DFT results

N12 gives a neutral hydrogen interstitial defect in ordered In0.125Ga0.25Al0.625N (space group C222, orthorhombic) (32-atom cell) a 589 nm reflectivity of 12.03 %, a real part of the complex refractive index at 589 nm of 2.056, an absorption index k at 589 nm of 0.096, a real part of the complex refractive index at 193 nm of 2.767 and an absorption index k at 193 nm of 1.353.

r2SCAN gives a (001)-oriented C2 O1 Ti4 surface (space group C2/m, monoclinic) (9.2 Å film) a γ_surf of 2.32 J m-2.

r2SCAN predicts that C5 Ta3 Ti2 (space group R-3m, rhombohedral) has a D(E) averaged from about 0.4 eV below to about 0.4 eV above EF of 0.279 states/eV per atom.

r²SCAN+D3(BJ) gives a 2D form of Te2 Ti3 (space group I4/mmm, tetragonal) (1 layer) a D(E) averaged from about 0.2 eV below to about 0.2 eV above EF of 0.763 states/eV per atom.